Calculated properties

Calculations on the gas-phase reaction Zn(C2H5)Br → ZnBr + C2H5 with PBE0-D3(BJ) (remark: not checked against measurements) yield a reaction enthalpy at 298 K of 269.5 kJ/mol and a reaction entropy at 298 K and 1 bar of 170 J/(mol K).
Calculations on the gas-phase reaction BiH2(OMe) → BiH + MeOH with r2SCAN-D4//PBE0-D3(BJ) (remark: not checked against measurements; spin-orbit coupling is treated only roughly) yield a reaction enthalpy at 298 K of 5.8 kJ/mol.
Calculations on the gas-phase reaction PtMe2(cod) + H2O → PtMe(OH)(cod) + CH4 (cod: 1,5-cyclooctadiene) with PBE0-D3(BJ) (remark: not checked against measurements) yield a reaction enthalpy at 298 K of -24.8 kJ/mol and a reaction entropy at 298 K and 1 bar of -10 J/(mol K).
With r2SCAN-D4//PBE0-D3(BJ), we obtain for the gas-phase reaction CH3CH(CH3)NCHCH3 → CH3CHNCHCH3 + CH3 (remark: not checked against measurements) a reaction enthalpy at 298 K of 272.3 kJ/mol.
With ωB97M-V//ωB97X-D3(BJ), we obtain for the gas-phase reaction Al(CH3CH(CH3)O)(CH3)2 + cyclo[NHSiH2NHSiH2] → Al(NHSiH2NHSiH2CH3)(CH3CH(CH3)O)(CH3) (second reactant: a molecular model of a silazane ring of two Si; surface modeled: silicon nitride) (remark: not checked against measurements; the new group bends back onto the metal, which a surface may not allow; a structure keeps a stray imaginary mode) a reaction enthalpy at 298 K of -164.2 kJ/mol, a Gibbs energy of reaction at 100 °C and 1 bar of -88.0 kJ/mol, a Gibbs energy of reaction at 200 °C and 1 bar of -67.7 kJ/mol, a Gibbs energy of reaction at 300 °C and 1 bar of -47.5 kJ/mol and a Gibbs energy of reaction at 400 °C and 1 bar of -27.6 kJ/mol.
With r2SCAN-D4//ωB97X-D3(BJ), we obtain for the abstraction TaCl$_5$(g) + H(g) → TaCl$_4$(g) + HCl(g) (remark: the same calculation in ωB97M-V missed its lab check on transition metals' reaction enthalpies; strong spin-orbit coupling is left out) a reaction enthalpy at 298 K of -61.9 kJ/mol.
With ωB97M-V//PBE0-D3(BJ), we obtain for the gas-phase reaction cyclo[C(CH2CH3)(SiI3)CHCHCHCH] → cyclo[C(CHCH3)CHCHCHCH] + SiHI3 (remark: not checked against measurements) a reaction enthalpy at 298 K of 128.9 kJ/mol.
With r2SCAN-D4//PBE0-D3(BJ), we obtain for the gas-phase reaction Zr(MeCp)2Me(OMe) + H2O → Zr(MeCp)2(OH)(OMe) + CH4 (remark: not checked against measurements) a reaction enthalpy at 298 K of -152.6 kJ/mol.